First-principles data

Compound	Symmetry	Case	Method	Remark	Result
SnSi4Ge5	I-4	-	PET-OMAD-S (machine-learned potential)	-	volume 22 Å³ per atom
S2Ti	P-3m1, trigonal	-1.2% uniaxial deformation along [1-100]	DFT (LDA)	without LO-TO splitting	highest zone-center phonon frequency 398 cm⁻¹
CdLi2Pb	F-43m, cubic	-	DFT-r2SCAN	-	density of states within about 0.2 eV of the Fermi level 0.106 states/eV per atom
MgTe4Zn3	Pmm2, orthorhombic	-	MACE-MPA-0 (machine-learned potential)	-	formation energy -0.6 eV per atom
Ga6InAs3Sb4	R3m	-	PBE+D3(BJ)	-	volume 27 Å³ per atom
B8CrNi	C2/m, monoclinic	-	DFT-r2SCAN	doubtful: it includes the strain energy of another functional's geometry	formation energy 0.0 eV per atom
Bi3Se2Ta3Te4	P3m1, trigonal	-	PBE+D3(BJ)	-	density 9.330 g/cm³; mean distance to the nearest neighbour 2.919 Å; lattice constant a 4.574 Å; lattice constant c 18.05 Å; mean distance from the Ta site to its 6 nearest neighbours 2.803 Å
Cs4BiTaCl12	R-3m	+1% biaxial strain in the (0001) plane, other dimensions held	r2SCAN+D3(BJ)-ATM	-	calculated smallest direct gap 1.122 eV